Computed values

[r2SCAN] Hf3IrZn2 (space group #164): DOS at the Fermi level = 0.59 per eV per atom
[r2SCAN+rVV10] Yb(H2SO4)2(HSO4)2 (space group #2): incompressibility = 19 GPa
[r2SCAN+rVV10] Cs2MnTe2 (space group #72): stiffness matrix element C44 = 0.5 GPa, stiffness matrix element C55 = 6.4 GPa, stiffness matrix element C66 = 2.5 GPa
[r2SCAN+rVV10] CuAsO4 (space group #12): hole mass 18° off the c-axis = 2.4 m_0, b-axis hole effective mass = 2.7 m_0, hole effective mass at 18° from the normal to the bc plane = 12 m_0
[r2SCAN+rVV10] Sr2Pd2Sb3 (space group #63): real part of the relative permittivity at 633 nm = -2.8, dielectric loss factor ε″ at 633 nm wavelength = 14
[r2SCAN] Cu2Ga2Al (space group #59): L* (CIELAB colour) = 86, colour parameter a* = 0.00, CIE b* = -2, chroma C* = 2
[r2SCAN] KDyO2 (space group #166): electron band mass = 0.67 m_0
[r2SCAN] TiPdZn (space group I4mm): avg. Bader charge (Ti) = 1.36 e, avg. Bader charge (Pd) = -1.06 e, avg. Bader charge (Zn) = -0.29 e